First-principles data

* diamond (C), +2.4% uniaxial strain along [111]: DFT-PBEsol strain energy E_s 11.19 meV atom⁻¹, tension-positive uniaxial stress 26.99 GPa
* Mo2IrSi3 (space group #123), +1% biaxial strain in the (110) plane: DFT-HSE06 volume 13.5 Å³/atom
* TaW2Ti2 (space group #139), on the lattice of TaW2Mo2: r2SCAN+SOC DOS near E_F (about ±0.2 eV) 1.251 states/eV per atom
* Li3SbSe2S2 (space group Fmm2): vdW-DF3-opt2 ΔE_f -0.86 eV per atom